formula	symmetry	theory	result
Fe2Ir5Zr	I4/mmm, tetragonal	PBE	calculated band gap 0.00 eV
CdCsKO2	Pnma, orthorhombic	r²SCAN	mass per unit volume 5.11 g/cm³; formation energy with respect to competing phases 37 meV/atom; E_coh 2.89 eV atom⁻¹
Pd3S4Cl2	C2/m	HSE06 with spin-orbit coupling	difference between the direct and fundamental band gaps (HSE06+SOC) 0.45 eV; HSE06 band gap reduction due to spin-orbit coupling 0.00 eV
La2O7Sc2Sr	I4/mmm, tetragonal	PBE	mass per unit volume 5.43 g/cm³; formation energy with respect to competing phases 41 meV/atom; E_coh 6.69 eV atom⁻¹